First-principles data

When a hydrogen–hydrogen defect pair (H(i)–H(i)) in beta-N4Si3 (#176) (charge -1, spin 1/2, about Cs symmetry) is calculated with HSE06 hybrid DFT (remark: this charge is never the stable one), the total spin-up minus spin-down population of the H atoms is 0.00 electrons, the total spin-up minus spin-down population of the N atoms is 0.36 electrons and the total spin-up minus spin-down population of the Si atoms is 0.64 electrons.
When a hydrogen–silicon defect pair (H(i)–Si(Hf)) in monoclinic HfO2 (charge 0, spin 1/2, about C1 symmetry) is calculated with r2SCAN on HSE06 geometries (remark: this charge is never the stable one), the total spin-up minus spin-down population of the H atoms is 0.23 electrons, the total spin-up minus spin-down population of the Hf atoms is 0.03 electrons, the total spin-up minus spin-down population of the O atoms is 0.36 electrons and the total spin-up minus spin-down population of the Si atoms is 0.38 electrons.
We ran HSE06 hybrid DFT on an oxygen–hydrogen defect pair (O(i)–H(i)) in monoclinic O2Zr (charge 0, spin 1/2, about C1 symmetry) (remark: this charge is never the stable one) and found that its total spin-up minus spin-down population of the H atoms is 0.00 electrons, its total spin-up minus spin-down population of the O atoms is 1.02 electrons and its total spin-up minus spin-down population of the Zr atoms is -0.02 electrons.
We ran HSE06 hybrid DFT on N on O's site next to interstitial H in Si2N2O (Cmc21) (charge +1, spin 1/2, about Cs symmetry) and found that its total spin-up minus spin-down population of the H atoms is 0.03 electrons, its total spin-up minus spin-down population of the N atoms is 0.98 electrons, its total spin-up minus spin-down population of the O atoms is 0.02 electrons and its total spin-up minus spin-down population of the Si atoms is -0.03 electrons.